Simulation summary

wurtzite CoO(0001) with 5.7 bridging OH per nm² (a model of native cobalt oxide), trimethoxy(propyl)silane adsorbed, 1.40 nm² cell by r²SCAN+rVV10 (remark: not checked against measurements; includes a rearrangement of the surface) -> non-dissociative adsorption energy (negative if bound) -1.51 eV
amorphous Si₃N₄ film surface with NH₂ and NH site densities of 4.3 and 4.3 nm⁻², respectively, reaction N-H* + Hf(NMe2)4 → N-Hf(NMe2)3* + HNMe2 (Hf(NMe2)4 = tetrakis(dimethylamido)hafnium) at a full inhibitor layer of (3-aminopropyl)triethoxysilane (bound by APTES → SiC9H22NO3* + H*; 1.7 per nm²), 1.16 nm² cell, gas at 10 Pa by transition-state theory on r²SCAN+rVV10 (remark: not checked against measurements; an unconfirmed saddle; its edge-sharing tetrahedra may be unusually reactive; one patch of a glass that a learned potential made; the reference layer relaxed to a lower form; the separated products may be too high; the slab has a lower form; with estimated vibrations) -> base-10 logarithm of the per-site net rate in s⁻¹ at 150 °C, assuming no competing reactions -7.5, base-10 logarithm of the per-site net rate in s⁻¹ at 250 °C, assuming no competing reactions -7.5, base-10 logarithm of the per-site net rate in s⁻¹ at 350 °C, assuming no competing reactions -7.6
OH-terminated amorphous SiO₂ (4.1 OH nm⁻²), TiI4 adsorbed on a full inhibitor layer of (dimethylamino)trimethylsilane (bound by SiMe3(NMe2) + H* → SiC3H9* + C2H7N; 2.8 per nm²), less one molecule per cell,, 1.45 nm² cell, gas at 10 Pa by transition-state theory on optB88-vdW//r²SCAN+rVV10 (remark: not checked against measurements; one patch of a glass that a learned potential made; the slab has a lower form; with estimated vibrations) -> log10(θ) at adsorption-desorption equilibrium for the intact molecule, 400 °C, reactions ignored -8.7
clean (110) surface of tungsten, reaction [C2H3O2]* + WF6 → F* + [C2H3O2]WF5* at a full inhibitor layer of acetic acid (bound by AcOH → C2H3O2* + ½ H2; 7.4 per nm²), 1.48 nm² cell, gas at 10 Pa by transition-state theory on rev-vdW-DF2//r²SCAN+rVV10 (remark: not checked against measurements; a higher saddle may lie on the way; its electronic state is in doubt; the adsorbed precursor is ionized, so this holds only at about one per cell; with estimated vibrations) -> log10 of the rate constant from the adsorbed state in s⁻¹ at 400 °C -14.9
Si(100)-(2×1) surface with one NH₂ and one H per dimer and all NH₂ groups aligned on one side of the row, tetrakis(dimethylamido)hafnium adsorbed on a full inhibitor layer of butanethiol (bound by BuSH + NH2* → C4H9S* + NH3; 3.4 per nm²), 1.18 nm² cell by transition-state theory on HSE06-D3(BJ)//r²SCAN+rVV10 (remark: not checked against measurements; with estimated vibrations) -> base-10 logarithm of the rate constant for desorption of the intact molecule in s⁻¹ at 150 °C 12.2
amorphous HfO₂ surface with 6.7 F atoms per nm², reaction F* + Hf(MeCp)2Me(OMe) → Me* + Hf(MeCp)2F(OMe) (Hf(MeCp)2Me(OMe) = methoxo(methyl)bis(methylcyclopentadienyl)hafnium), 1.19 nm² cell, gas at 10 Pa by transition-state theory on ωB97M-V//r²SCAN+rVV10 (remark: r2SCAN+rVV10 missed its lab check on sticking probabilities; a lower path may exist; one patch of a glass that a learned potential made; the slab has a lower form; with estimated vibrations) -> base-10 logarithm of the per-site net rate in s⁻¹ at 150 °C, assuming no competing reactions -7.0, base-10 logarithm of the per-site net rate in s⁻¹ at 250 °C, assuming no competing reactions -2.7, base-10 logarithm of the per-site net rate in s⁻¹ at 350 °C, assuming no competing reactions -0.2, base-10 logarithm of the per-site net rate in s⁻¹ at 450 °C, assuming no competing reactions -0.1
bare Ru(0001), bis(cyclopentadienyl)dimethylhafnium adsorbed on a full inhibitor layer of aniline (bound by aniline → C6H6N* + ½ H2; 1.9 per nm²), 1.57 nm² cell by transition-state theory on rev-vdW-DF2//r²SCAN+rVV10 (remark: not checked against measurements; with estimated vibrations) -> Arrhenius activation energy of molecular desorption at 250 °C 0.61 eV, base-10 logarithm of the rate constant for desorption of the intact molecule in s⁻¹ at 150 °C 10.5, base-10 logarithm of the rate constant for desorption of the intact molecule in s⁻¹ at 250 °C 11.9, base-10 logarithm of the rate constant for desorption of the intact molecule in s⁻¹ at 350 °C 12.8
amorphous Al2O3 with 7.2 OH per nm², H2O adsorbed on a full inhibitor layer of butylphosphonic acid (bound by BuPO3H2 + OH* → PC4H10O3* + H2O; 5.4 per nm²), 1.11 nm² cell, gas at 10 Pa by transition-state theory on rev-vdW-DF2//r²SCAN+rVV10 (remark: r2SCAN+rVV10 missed its lab check on layers' densities and losses; one patch of a glass that a learned potential made; the reference surface relaxed to a lower form; the slab has a lower form) -> log10(θ) at adsorption-desorption equilibrium for the intact molecule, 250 °C, reactions ignored -9.3
amorphous MoO3 with 4.1 OH per nm² (a model of molybdenum's native oxide), reaction Mo(MeCp)(CO)2(NO) → Mo(MeCp)(CO)(NO)* + CO (Mo(MeCp)(CO)2(NO) = dicarbonyl(methylcyclopentadienyl)(nitrosyl)molybdenum), 1.46 nm² cell, gas at 10 Pa by transition-state theory on r²SCAN+rVV10 (remark: this method missed its lab check on sticking probabilities; an upper limit; from a constrained structure, not a true saddle; one patch of a glass that a learned potential made; other bonds change too; with estimated vibrations) -> base-10 logarithm of the per-site net rate in s⁻¹ at 150 °C, assuming no competing reactions 1.7, base-10 logarithm of the per-site net rate in s⁻¹ at 250 °C, assuming no competing reactions 0.9, base-10 logarithm of the per-site net rate in s⁻¹ at 350 °C, assuming no competing reactions 0.4, base-10 logarithm of the per-site net rate in s⁻¹ at 450 °C, assuming no competing reactions 0.0
clean (111) surface of copper, reaction Ru(PhEt)(Et-chd) → Ru(PhEt)* + Et-chd* (Ru(PhEt)(Et-chd) = (1-ethyl-1,4-cyclohexadiene)(ethylbenzene)ruthenium) at a full inhibitor layer of aniline (bound by aniline → C6H6N* + ½ H2; 5.4 per nm²), 1.48 nm² cell, gas at 10 Pa by transition-state theory on optB88-vdW//r²SCAN+rVV10 (remark: not checked against measurements; a surface atom is drawn up, over an unknown barrier; from a constrained structure, not a true saddle; the final products' energy is unknown; with estimated vibrations) -> base-10 logarithm of the per-site net rate in s⁻¹ at 150 °C, assuming no competing reactions -30.6, base-10 logarithm of the per-site net rate in s⁻¹ at 250 °C, assuming no competing reactions -24.6, base-10 logarithm of the per-site net rate in s⁻¹ at 350 °C, assuming no competing reactions -20.6
pristine TiN(100), reaction C5H9O2* → C5H9O* + O* at a full inhibitor layer of pivalic acid (bound by tBuCOOH → C5H9O2* + ½ H2; 3.9 per nm²), 1.78 nm² cell by transition-state theory on rev-vdW-DF2//r²SCAN+rVV10 (remark: r2SCAN+rVV10 missed its lab check on layers' densities and losses; the products may lie far above their lowest places; with estimated vibrations) -> log10(k_rev/s⁻¹) at 250 °C 12.1
Si0.5Ge0.5(100), with OH on each dimer's Si and H on its Ge, on alternate sides of the row, reaction Ge-H* + Ru(EtCp)2 → Ge-Ru(EtCp)* + EtCpH (Ru(EtCp)2 = bis(ethylcyclopentadienyl)ruthenium) at a full inhibitor layer of (dimethylamino)trimethylsilane (bound by SiMe3(NMe2) + H* → SiC3H9* + C2H7N; 3.3 per nm²), 1.22 nm² cell by r²SCAN+rVV10 (remark: not checked against measurements; a structure isn't fully relaxed; from a constrained structure, not a true saddle; one random arrangement of the alloy) -> energy of the transition state with respect to the separated reactants 6.04 eV, E_a from the adsorbed state 6.60 eV, ΔE_TS, inhibited minus uninhibited surface, each at its best site 4.93 eV
amorphous WO3 with 4.1 OH per nm² (a model of tungsten's native oxide), carrying the product of Mo(C6H6)2 → Mo(C6H6)* + C6H6, reaction Mo(C6H6)* + H2 → MoH(C6H6)* + H* (with that H on an atom that held the fragment), 1.46 nm² cell by r²SCAN+rVV10 (remark: one patch of a glass that a learned potential made; the precursor's own reaction is doubtful) -> H–O bond length of the newly formed bond in the product 0.97 angstrom, Mo–H bond length of the newly formed bond in the product 1.69 angstrom
clean (110) surface of molybdenum, reaction C3H9Si* + H2 → C3H10Si + H* at a full inhibitor layer of (diethylamino)trimethylsilane (bound by SiMe3(NEt2) → C4H10N* + SiC3H9*; 1.3 per nm²), 1.54 nm² cell by optB88-vdW//r²SCAN+rVV10 (remark: r2SCAN+rVV10 missed its lab check on layers' densities and losses; a barrierless path may exist; a lower path may exist; the saddle may be that of another motion) -> E_a from the adsorbed state 0.68 eV, energy of the transition state with respect to the separated reactants 0.57 eV
disordered RuO₂ layer on Ru(0001), with 3.8 OH per nm² (a model of ruthenium's native oxide), H2O adsorbed on a full inhibitor layer of (dimethylamino)trimethylsilane (bound by SiMe3(NMe2) + H* → SiC3H9* + C2H7N; 2.5 per nm²), 1.57 nm² cell by optB88-vdW//r²SCAN+rVV10 (remark: r2SCAN+rVV10 missed its lab check on layers' densities and losses; its electronic state is in doubt; one patch of a glass that a learned potential made) -> non-dissociative adsorption energy (negative if bound) -0.78 eV
H-passivated Ge(100)-2×1 with each dimer atom bonded to one H, reaction Ru(tmm)(CO)3 → Ru(tmm)(CO)2* + CO (Ru(tmm)(CO)3 = tricarbonyl(trimethylenemethane)ruthenium), 1.28 nm² cell by rev-vdW-DF2//r²SCAN+rVV10 (remark: r2SCAN+rVV10 missed its lab check on barriers) -> E_a from the adsorbed state 1.57 eV, energy of the transition state with respect to the separated reactants 1.22 eV
bare Pt(111), reaction Ru(tmm)(CO)3 → Ru(tmm)(CO)2* + CO* (Ru(tmm)(CO)3 = tricarbonyl(trimethylenemethane)ruthenium) at a full inhibitor layer of acetic acid (bound by AcOH → C2H3O2* + ½ H2; 7.2 per nm²), less one molecule per cell,, 1.67 nm² cell by r²SCAN+rVV10 (remark: not checked against measurements; a spectator ligand has slipped on or left its metal; a surface atom is drawn up, over an unknown barrier; includes a rearrangement of the surface; the inhibitors move aside, over an unknown barrier) -> reaction energy from the separated reactants to the adsorbed products 1.56 eV